Simulation summary

hydrogen-terminated Si(110) surface, reaction Si3H8(g) + H* → SiH3* + Si2H6(g) (exchange with a surface group; the molecule's Si atom gives one of its own H atoms to the leaving group, and takes the surface's) at a surface Si atom, 1.25 nm² cell / transition-state theory on ωB97M-V//r²SCAN+rVV10 (remark: not checked against measurements) / log10 r (r in s⁻¹ per free site), from the gas phase at 1 Torr and 400 °C -9.2 / log10 r (r in s⁻¹ per free site), from the gas phase at 1 Torr and 600 °C -6.8 / log10 r (r in s⁻¹ per free site), from the gas phase at 1 Torr and 800 °C -5.2 / log10 r (r in s⁻¹ per free site), from the gas phase at 1 Torr and 1000 °C -4.1 / log10(k/s⁻¹) from the adsorbed state at 400 °C -0.8 / log10(k/s⁻¹) from the adsorbed state at 600 °C 2.2
α-cristobalite SiO2(101) with 4.9 single Si-OH groups per nm², reaction O-SiPh(OMe)2* + H2O → O-Si(OH)(OMe)2* + C6H6 (co-reactant's ligand exchange; following O-H* + SiPh(OMe)3 → O-SiPh(OMe)2* + MeOH; the grafted Si is bonded to one O of the surface), 1.63 nm² cell / transition-state theory on ωB97M-V//r²SCAN+rVV10 with a CCSD(T) cluster correction (remark: r2SCAN+rVV10 missed its lab check on barriers) / log10 r (r in s⁻¹ per free site), from the gas phase at 1 Torr and 100 °C -20.8 / log10 r (r in s⁻¹ per free site), from the gas phase at 1 Torr and 200 °C -16.1 / log10 r (r in s⁻¹ per free site), from the gas phase at 1 Torr and 300 °C -13.0 / log10 r (r in s⁻¹ per free site), from the gas phase at 1 Torr and 400 °C -10.8 / log10(k/s⁻¹) from the adsorbed state at 100 °C -18.2 / log10(k/s⁻¹) from the adsorbed state at 200 °C -11.6